We ran PBEsol on an atomic P adsorbate on the (111)-oriented surface of copper [Fm-3m] (unreconstructed stepped (332) slab, type-B close-packed step edge with a triangular microfacet, terraces 11.7 Å across, 7.6 Å of step per P atom) (remark: the same calculation in r2SCAN+rVV10 missed its lab check) and found that its step binding energy (most stable step site vs. most stable terrace site, positive if the step is favored) is 0.79 eV, its change in step formation energy per unit length when P moves from a terrace site to a step site is -105 meV/Å, its log10 of the step-to-terrace site occupancy ratio (most stable site of each, dilute Boltzmann estimate at 25 °C) is 13.4, its log10 of the step-to-terrace site occupancy ratio (most stable site of each, dilute Boltzmann estimate at 200 °C) is 8.5 and its log10 of the step-to-terrace site occupancy ratio (most stable site of each, dilute Boltzmann estimate at 400 °C) is 5.9.